Simulation summary

Within HSE06, Al6 Co1 Cu2 Ir5 (Pm, no. 6) (remark: doubtful: it includes the strain energy of another functional's geometry) is found to have a ΔE_mix vs. R3m Co3CuAl3 and R3m Ir3CuAl3 of -14.61 meV per atom.

Within MACE-MPA-0 (machine-learned potential), Co3Ir3Cu2Al6 (Pm) is found to have a ΔE_mix vs. R3m Co3CuAl3 and R3m Ir3CuAl3 of -6.947 meV per atom.